Within r²SCAN, chlorine in an interstitial position (Cl(i)) in tantalum nitride in P-6m2 (most stable site, Cl takes a site of N and pushes that atom out, Cl next to 6 Ta and 4 N, host N displaced off the lattice sites) is found to have a d_min(Cl-Ta) of 2.25 angstrom, a d_min(Cl-N) of 2.30 angstrom and an off-centre distance of chlorine from the closest ideal nitrogen site (vacated) of 0.14 angstrom.